Simulation summary

DFT-HSE06 run on BiY2O2 (I4/mmm), r2SCAN structure finished: ρ₀λ product along a (constant mean free path approximation) = 17.6 ×10⁻¹⁶ Ω m², resistivity–mean free path product for transport along c, constant-λ approximation = 8900 ×10⁻¹⁶ Ω m², resistivity scaling figure of merit ρλ (constant-λ approximation, from orientation-averaged σ) = 26.4 ×10⁻¹⁶ Ω m²
ωB97M-V//r2SCAN+rVV10 run on Si(100)-(2×1), with one NH2 and one H on each dimer, and every NH2 on the same side of the row, reaction aniline → NHPh* + H* (by N-H scission, opening one of the surface's Si-Si bonds), 1.18 nm² cell (remark: r2SCAN+rVV10 missed its lab check on barriers; the saddle covers only part of the step) finished: activation barrier from the adsorbed state = 1.22 eV, ΔETS (vs. separated reactants) = 0.54 eV
DFT-r2SCAN run on HfSiO4 (I41/amd), N on O's site, charge -1, Cs symmetry, local vibrational mode: the highest of 2, mainly a stretch of Si-N (remark: may lie within the host's longitudinal optical band) finished: proportion of the vibrational mode's kinetic energy localised on the nitrogen of the defect = 0.51, kinetic energy fraction of the mode localized on a Si neighbor at 1.65 Å from the defect N = 0.15, inclination to the c axis of the motion of the nitrogen atom in the defect = 56 degrees
rev-vdW-DF2 run on ScCp2 adsorbed on Al/Sc-terminated Al3Sc(111) (remark: this method missed its lab check) finished: formation energy relative to Sc(s), CH4(g) and H2(g) = 7.99 eV
r2SCAN+rVV10//rev-vdW-DF2 run on Ir(CH2CHCH2)2 adsorbed on Al/Ir-terminated IrAl(110) (remark: the same calculation in rev-vdW-DF2 missed its lab check; a bond is so stretched that an adsorbate may be little more than its pieces; some starts fell apart, so it may be short-lived) finished: formation energy relative to Ir(s), CH4(g) and H2(g) = 5.66 eV
ωB97M(2)//PBE0-D3(BJ) run on the gas-phase reaction In(dmap) + H2O → In(OH) + Hdmap, dmap: 1-dimethylamino-2-propoxo (remark: not checked against measurements; the saddle lies below the separated products; the reactants first form a complex; the barrier from the reactants' complex may be much higher) finished: enthalpy of activation, ΔH‡, at T = 298 K for a single step, with separated reactants as the zero of enthalpy = -35.8 kJ mol⁻¹
optB88-vdW//rev-vdW-DF2 run on the reaction CH2C(CH2)CH2O* → CH2C(CH)CH2O* + H* on Ru(10-15) (remark: the same calculation in rev-vdW-DF2 missed its lab check) finished: activation barrier relative to the adsorbed reactant = 0.78 eV
CCSD(T)//ωB97X-D3(BJ) run on gaseous GeHBr3, name: tribromogermane (remark: not checked against measurements) finished: adiabatic ionisation energy = 10.29 eV, EA (vertical) = 0.42 eV, EA_adiab = 1.63 eV, vertical detachment energy of the anion = 3.08 eV